{"formula": "orthorhombic MgCdHg₂Te₄", "sg": "Pmm2, no. 25", "case": "+1.5% uniaxial strain along [001]", "xc": "r2SCAN meta-GGA", "strain energy per atom [meV/atom]": 0.543, "uniaxial stress (tension positive) [GPa]": 0.352}
{"formula": "tetragonal BaNi₂PAs", "sg": "I4mm, no. 107", "case": "-0.5% biaxial strain in the (001) plane", "xc": "DFT (PBEsol)", "strain energy per atom [meV/atom]": 0.327, "half-trace of the in-plane stress tensor (compression negative) [GPa]": -0.404}
{"formula": "In₂Te₃", "case": "ultrathin sheet, +2% biaxial strain in its plane", "xc": "SevenNet-l3i5 (machine-learned potential)", "strain energy per atom [meV/atom]": 4.196, "average in-plane stress σ2D (+ tensile, − compressive) [N/m]": 1.020}
{"formula": "MgAl2", "sg": "Fd-3m", "case": "+1.5% biaxial strain in the (001) plane", "xc": "MACE-MPA-0 (machine-learned potential)", "strain energy per atom [meV/atom]": 1.925, "half-trace of the in-plane stress tensor (compression negative) [GPa]": 1.080}
{"formula": "orthorhombic GaAlNP", "sg": "Pmm2, no. 25", "case": "-2% biaxial strain in the (001) plane", "xc": "DFT (PBE)", "strain energy per atom [meV/atom]": 7.200, "half-trace of the in-plane stress tensor (compression negative) [GPa]": -3.461}
{"formula": "tetragonal SnSiTe", "sg": "P4/nmm, no. 129", "case": "+0.8% biaxial strain in the (001) plane", "xc": "r2SCAN+rVV10", "remark": "doubtful", "strain energy per atom [meV/atom]": 1.581}
{"formula": "orthorhombic Hf₂GeSiO₈", "sg": "Cmm2, no. 35", "case": "+5.4% shear strain between [001] and [100]", "xc": "PET-OMat-S (machine-learned potential)", "strain energy per atom [meV/atom]": 11.01, "stress in shear [GPa]": 6.098}
{"formula": "zinc-blende BeS", "case": "-2% uniaxial strain along [001]", "xc": "PET-OMAD-S (machine-learned potential)", "strain energy per atom [meV/atom]": 1.996, "uniaxial stress (tension positive) [GPa]": -2.218}
{"formula": "monoclinic HfPtSe₄", "sg": "P2/m, no. 10", "case": "-1% biaxial strain in the (100) plane", "xc": "PBE+D3(BJ)", "strain energy per atom [meV/atom]": 1.655, "half-trace of the in-plane stress tensor (compression negative) [GPa]": -1.099}
{"formula": "Ge5SSe2Te2", "sg": "Cm", "case": "-3% biaxial strain in the (001) plane", "xc": "DFT-LDA", "strain energy per atom [meV/atom]": 10.39, "half-trace of the in-plane stress tensor (compression negative) [GPa]": -1.481}
{"formula": "monoclinic Sr₂Ga₃Al₅", "sg": "P2, no. 3", "case": "-1.2% uniaxial strain along [001]", "xc": "PET-MAD-S 1.6 (machine-learned potential)", "strain energy per atom [meV/atom]": 0.906, "uniaxial stress (tension positive) [GPa]": -1.124}
{"formula": "rhombohedral Co₄GeSi₃", "sg": "R3, no. 146", "case": "+1% uniaxial strain along [1-100]", "xc": "GFN1-xTB (tight binding)", "strain energy per atom [meV/atom]": 0.686, "uniaxial stress (tension positive) [GPa]": 1.840}
{"formula": "monoclinic Hf₅NbN₆", "sg": "C2/m, no. 12", "case": "+1.5% biaxial strain in the (001) plane", "xc": "PET-OMat-S (machine-learned potential)", "strain energy per atom [meV/atom]": 6.746, "half-trace of the in-plane stress tensor (compression negative) [GPa]": 6.224}
{"formula": "rhombohedral Sn₄Ge₃Si₃", "sg": "R3m, no. 160", "case": "+5.4% shear strain between [11-20] and [0001]", "xc": "SevenNet-0 (machine-learned potential)", "strain energy per atom [meV/atom]": 2.256, "stress in shear [GPa]": 0.542}
{"formula": "orthorhombic Mg₂Zn₃O₅", "sg": "Imm2, no. 44", "case": "+2.4% biaxial strain in the (010) plane", "xc": "rigid-ion Morse (force field)", "strain energy per atom [meV/atom]": 9.103, "half-trace of the in-plane stress tensor (compression negative) [GPa]": 5.176}
{"formula": "trigonal Sn₅S₃Se₇", "sg": "P3m1, no. 156", "case": "-3% biaxial strain in the (0001) plane", "xc": "SevenNet-0+D3(BJ) (machine-learned potential)", "strain energy per atom [meV/atom]": 14.85, "half-trace of the in-plane stress tensor (compression negative) [GPa]": -3.409}
{"formula": "rhombohedral GeSi₇", "sg": "R3m, no. 160", "case": "-1.5% biaxial strain in the (0001) plane", "xc": "PET-OMAD-S (machine-learned potential)", "strain energy per atom [meV/atom]": 5.427, "half-trace of the in-plane stress tensor (compression negative) [GPa]": -2.923}
{"formula": "TiCrN2", "sg": "P4/mmm", "case": "-1.2% biaxial strain in the (110) plane", "xc": "MACE-MPA-0 (machine-learned potential)", "strain energy per atom [meV/atom]": 3.794, "half-trace of the in-plane stress tensor (compression negative) [GPa]": -6.083}
{"formula": "monoclinic YInSi₂O₇", "sg": "C2, no. 5", "case": "-3% uniaxial strain along [001], other dimensions held", "xc": "PET-OMat-S (machine-learned potential)", "strain energy per atom [meV/atom]": 6.948, "uniaxial stress (tension positive) [GPa]": -5.842}
{"formula": "tetragonal W₅Co₃Pt₂", "sg": "P4/mmm, no. 123", "case": "+4.5% shear strain between [001] and [100]", "xc": "PET-OMat-S (machine-learned potential)", "strain energy per atom [meV/atom]": 14.48, "stress in shear [GPa]": 7.282}
{"formula": "monoclinic ZrO2", "sg": "P21/c", "case": "+2.4% uniaxial strain along [100], other dimensions held", "xc": "rigid-ion Morse (force field)", "strain energy per atom [meV/atom]": 7.935, "uniaxial stress (tension positive) [GPa]": 9.017}
{"formula": "SnZn3Hf4O12", "sg": "Im-3", "case": "+2.4% uniaxial strain along [110]", "xc": "PET-OMat-S (machine-learned potential)", "strain energy per atom [meV/atom]": 4.150, "uniaxial stress (tension positive) [GPa]": 4.581}
{"formula": "orthorhombic W₃MoS₈", "sg": "Imm2, no. 44", "case": "-1% uniaxial strain along [100]", "xc": "MACE-MPA-0+D3(BJ) (machine-learned potential)", "strain energy per atom [meV/atom]": 1.462, "uniaxial stress (tension positive) [GPa]": -2.646}
{"formula": "trigonal CdHgZn₆S₈", "sg": "P3m1, no. 156", "case": "+2.25% shear strain between [11-20] and [1-100]", "xc": "PET-OMAD-S (machine-learned potential)", "strain energy per atom [meV/atom]": 0.843, "stress in shear [GPa]": 0.587}
{"formula": "Ge5Si3", "sg": "P3m1", "case": "+2.4% biaxial strain in the (0001) plane, other dimensions held", "xc": "DFT (PBEsol)", "strain energy per atom [meV/atom]": 14.88, "half-trace of the in-plane stress tensor (compression negative) [GPa]": 4.275}
{"formula": "monoclinic SiGe₅N₈", "sg": "Pm, no. 6", "case": "+0.8% biaxial strain in the (001) plane", "xc": "SevenNet-l3i5+D3(BJ) (machine-learned potential)", "strain energy per atom [meV/atom]": 1.541, "half-trace of the in-plane stress tensor (compression negative) [GPa]": 2.526}
{"formula": "monoclinic GeSiN₂O", "sg": "P2₁, no. 4", "case": "+2% uniaxial strain along [010]", "xc": "DFT (PBE)", "strain energy per atom [meV/atom]": 3.956, "uniaxial stress (tension positive) [GPa]": 5.130}
{"formula": "trigonal Cd₃SeTe₂", "sg": "P3m1, no. 156", "case": "+1% uniaxial strain along [1-100]", "xc": "PET-MAD-S 1.6 (machine-learned potential)", "strain energy per atom [meV/atom]": 0.316, "uniaxial stress (tension positive) [GPa]": 0.326}
{"formula": "stishovite (SiO₂)", "sg": "P4₂/mnm, no. 136", "case": "+0.75% shear strain between [110] and [001]", "xc": "non-SCC DFTB (tight binding)", "strain energy per atom [meV/atom]": 0.370, "stress in shear [GPa]": 2.114}
{"formula": "monoclinic GeSi₅N₈", "sg": "Pm, no. 6", "case": "-1% uniaxial strain along [010]", "xc": "PET-OMat-S (machine-learned potential)", "strain energy per atom [meV/atom]": 1.567, "uniaxial stress (tension positive) [GPa]": -4.599}
{"formula": "trigonal GeC₅", "sg": "P3m1, no. 156", "case": "+1.2% biaxial strain in the (0001) plane", "xc": "PET-OMat-S (machine-learned potential)", "strain energy per atom [meV/atom]": 4.084, "half-trace of the in-plane stress tensor (compression negative) [GPa]": 7.227}
{"formula": "KTlCr2F6", "sg": "Fm-3m", "case": "+3% biaxial strain in the (001) plane, other dimensions held", "xc": "MACE-MPA-0 (machine-learned potential)", "remark": "doubtful: this method may have relaxed the cell to another structure than the given one", "strain energy per atom [meV/atom]": -11.73, "half-trace of the in-plane stress tensor (compression negative) [GPa]": 2.828}